DFT-r2SCAN gives Cu-doped Σ19 (116)[1$\bar{1}$0] symmetric tilt grain boundary in bcc Mo (one solute atom per 0.61 nm²) (remark: only its sign was checked against measurements) an effect of solute on work of separation, per solute atom, Rice-Wang (positive = cohesion-enhancing, negative = embrittling), ground-state solute site on either fracture surface of -0.43 eV and a change in work of separation per unit area (solute at its most stable site on either fracture surface) of -0.11 J/m^2.

RPBE predicts that Zn located at the Σ5 (001) twist grain boundary of fcc Cu (one solute atom per 0.64 nm²) (remark: only its sign in r2SCAN was checked against measurements) has an effect of solute on work of separation, per solute atom, Rice-Wang (positive = cohesion-enhancing, negative = embrittling), ground-state solute site on either fracture surface of -0.11 eV.